[CCSD(T)//ωB97X-D3(BJ)] gas-phase dissociative ionization e⁻ + MgCl(OSiMe3) → Mg(OSiMe3) + Cl⁺ + 2 e⁻ (remark: not checked against measurements): thermochemical threshold Eth(0 K) = 17.69 eV
[r2SCAN-D4//ωB97X-D3(BJ)] gas-phase dissociative ionization e⁻ + InH2(SMe) → InH2 + SMe⁺ (rearranged) + 2 e⁻ (remark: not checked against measurements): thermochemical threshold Eth(0 K) = 10.98 eV
[ωB97M-V//ωB97X-D3(BJ)] the gas-phase dissociative ionization e⁻ + Ge(NH2)(dmamp) → Ge(dmamp)⁺ + NH2 + 2 e⁻, dmamp: 1-dimethylamino-2-methyl-2-propoxo (remark: not checked against measurements): thermochemical threshold Eth(0 K) = 8.64 eV
[PBE0-D3(BJ)//ωB97X-D3(BJ)] gas-phase dissociative electron attachment e⁻ + Mo(CO)5(NMe3) → Mo(CO)5⁻ + NMe3 (remark: not checked against measurements): thermochemical threshold Eth(0 K) = -0.70 eV
[CCSD(T)//ωB97X-D3(BJ)] gas-phase electron-impact dissociative ionization SiH(NiPr2) + e⁻ → H⁺ + Si(NiPr2) + 2e⁻ (remark: not checked against measurements): thermochemical threshold Eth(0 K) = 16.83 eV
[r2SCAN-D4//ωB97X-D3(BJ)] gas-phase dissociative ionization e⁻ + Co(EtCp)F → Co(EtCp)⁺ + F + 2 e⁻ (remark: not checked against measurements): thermochemical threshold Eth(0 K) = 11.93 eV
[PBE0-D3(BJ)//ωB97X-D3(BJ)] gas-phase dissociative ionization e⁻ + RuH(iPr-amd)(CO)2 → RuH(CO)2 + iPr-amd⁺ (rearranged) + 2 e⁻, iPr-amd: N,N'-diisopropylacetamidinato (remark: not checked against measurements): thermochemical threshold Eth(0 K) = 9.76 eV
[r2SCAN-D4//ωB97X-D3(BJ)] gas-phase dissociative electron attachment e⁻ + Co(EtCp)(OH) → Co(OH)⁻ + EtCp (remark: not checked against measurements): thermochemical threshold Eth(0 K) = 2.24 eV
[ωB97M-V//ωB97X-D3(BJ)] gas-phase dissociative ionization e⁻ + IrCp(NCMe) → Ir(NCMe)⁺ + Cp + 2 e⁻, NCMe: acetonitrile (remark: not checked against measurements): thermochemical threshold Eth(0 K) = 11.37 eV
[r2SCAN-D4//ωB97X-D3(BJ)] the gas-phase dissociative ionization e⁻ + MnCp(CO)2(OH2) → Mn(CO)2(OH2) + Cp⁺ + 2 e⁻ (remark: not checked against measurements; the double hybrid and the other functionals disagree): thermochemical threshold Eth(0 K) = 12.25 eV
[B2GP-PLYP-D3(BJ)//ωB97X-D3(BJ)] gas-phase ion-pair formation e⁻ + InCl2(hmds) → InCl(hmds)⁺ + Cl⁻ + e⁻, hmds: bis(trimethylsilyl)amido (remark: not checked against measurements): thermochemical threshold Eth(0 K) = 6.94 eV
[r2SCAN-D4//ωB97X-D3(BJ)] gas-phase dissociative ionization e⁻ + WCl5(NHtBu) → WCl4(NHtBu)⁺ + Cl + 2 e⁻ (remark: not checked against measurements): thermochemical threshold Eth(0 K) = 9.87 eV
[r2SCAN-D4//ωB97X-D3(BJ)] gas-phase dissociative ionization e⁻ + B(NH2)(NHtBu)2 → B(NHtBu)2⁺ + NH2 + 2 e⁻ (remark: not checked against measurements): thermochemical threshold Eth(0 K) = 9.75 eV
[ωB97M-V//ωB97X-D3(BJ)] the gas-phase dissociative ionization e⁻ + Ge(hmds)(OH) → Ge(hmds) + OH⁺ + 2 e⁻, hmds: bis(trimethylsilyl)amido (remark: not checked against measurements): thermochemical threshold Eth(0 K) = 17.35 eV
[ωB97M-V//ωB97X-D3(BJ)] gas-phase dissociative ionization e⁻ + GeCl3(hfac) → GeCl3⁺ + hfac + 2 e⁻, hfac: hexafluoroacetylacetonato (remark: not checked against measurements): thermochemical threshold Eth(0 K) = 11.45 eV
[ωB97M-V//ωB97X-D3(BJ)] the gas-phase dissociative ionization e⁻ + VCl3(NiPr2) → VCl2(NiPr2)⁺ (rearranged) + Cl + 2 e⁻ (remark: not checked against measurements; a ground state's spin is unsure): thermochemical threshold Eth(0 K) = 10.98 eV
[r2SCAN-D4//ωB97X-D3(BJ)] gas-phase dissociative ionization e⁻ + PdCpH → PdCp + H⁺ + 2 e⁻ (remark: not checked against measurements; a structure keeps a stray imaginary mode): thermochemical threshold Eth(0 K) = 16.24 eV
[ωB97M-V//ωB97X-D3(BJ)] the gas-phase dissociative electron attachment e⁻ + BMe2(dmae) → BMe2 + dmae⁻, dmae: 2-dimethylaminoethoxo (remark: not checked against measurements): thermochemical threshold Eth(0 K) = 4.24 eV
[CCSD(T)//ωB97X-D3(BJ)] the gas-phase dissociative ionization e⁻ + nacnac → CH3NC(CH3)CHC(CH3)NCH2⁺ + H + 2 e⁻, parent molecule: the neutral radical of the N,N'-dimethyl-2,4-pentanediiminato ligand (remark: not checked against measurements): thermochemical threshold Eth(0 K) = 9.61 eV
[ωB97M-V//ωB97X-D3(BJ)] gas-phase dissociative electron attachment e⁻ + Sc(NEtMe)2(OH) → Sc(NEtMe)2 + OH⁻ (remark: not checked against measurements): thermochemical threshold Eth(0 K) = 3.88 eV
[ωB97M-V//ωB97X-D3(BJ)] gas-phase dissociative electron attachment e⁻ + BH(tBu)2 → BH(tBu)⁻ + tBu (remark: not checked against measurements; a ground state's spin is unsure): thermochemical threshold Eth(0 K) = 3.74 eV
[PBE0-D3(BJ)//ωB97X-D3(BJ)] gas-phase ion-pair formation e⁻ + SeCl(OtBu) → SeCl⁻ + OtBu⁺ (rearranged) + e⁻ (remark: not checked against measurements): thermochemical threshold Eth(0 K) = 5.87 eV
[CCSD(T)//ωB97X-D3(BJ)] the gas-phase dissociative electron attachment e⁻ + triaz → (CH3)2CHNNNC(CH3)2 + H⁻, parent molecule: the neutral radical of the 1,3-diisopropyltriazenido ligand (remark: not checked against measurements): thermochemical threshold Eth(0 K) = 0.73 eV
[r2SCAN-D4//ωB97X-D3(BJ)] gas-phase dissociative ionization e⁻ + CoCp(CO)(thf) → CoCp(CO) + THF⁺ + 2 e⁻, thf: tetrahydrofuran (remark: not checked against measurements; a ground state's spin is unsure): thermochemical threshold Eth(0 K) = 9.39 eV